We ran HSE06 on BaO<sub>6</sub>V<sub>2</sub> (C2/m, monoclinic) and found that its theoretical E<sub>g</sub>^dir is 4.500 eV.
We ran mTASK on the (010) Al<sub>3</sub>As<sub>2</sub>InP<sub>2</sub> surface (Cm, monoclinic) (10.0 Å film) and found that its E<sub>vac</sub> − E<sub>CBM</sub> is 3.77 eV.
We ran r2SCAN on AgAsNa<sub>2</sub>S<sub>4</sub> (Pmn2<sub>1</sub>, orthorhombic) and found that its electron effective mass m* is 0.37 m₀.
We ran PBEsol on AuMn<sub>4</sub>N<sub>2</sub>Ni (P-6m2, hexagonal) and found that its N(E) within ~0.2 eV of E<sub>F</sub> is 0.593 states/eV per atom, its spin polarization near the Fermi level is -36.99 %, its Hill-averaged shear modulus G<sub>H</sub> is 92.03 GPa, its VRH Young's modulus is 242.3 GPa, its elastic constant C<sub>11</sub> is 351.1 GPa and its elastic constant C<sub>12</sub> is 166.2 GPa.
We ran rigid-ion Morse (force field) on O<sub>4</sub>SiTi (P6<sub>3</sub>mc, hexagonal) and found that its cell volume per atom is 20.0 Å^3/atom.
We ran r2SCAN on neutral Sn on the Pt site (Sn<sub>Pt</sub>) in NbPt<sub>2</sub>S<sub>8</sub>Sn (C2/m, monoclinic) (24-atom cell) (remark: doubtful: the cells may differ in a second way, such as a distortion that only some of them made, so their differences needn't come from the stated change) and found that its N(E) within ~0.4 eV of E<sub>F</sub> is 0.191 states/eV per atom.
When a neutral missing Ba atom (V<sub>Ba</sub>) (3-fold site) in Ba<sub>2</sub>Mg<sub>2</sub>OSb<sub>2</sub> (P6<sub>3</sub>/mmc, hexagonal) (42-atom cell) is calculated with TASK (remark: doubtful: the moment doesn't fit the electron count, so bands are partly filled on this k-mesh), the theoretical largest energy gap near the Fermi level is 1.810 eV and the theoretical HOMO-LUMO gap is 0.000 eV.
We ran r2SCAN on P substituting for Se (site 2 of 3) in TiMoSe3Te (P3m1) (1 in 12) (remark: doubtful: it includes the strain energy of another functional's geometry) and found that its substitutional energy is 1.14 eV.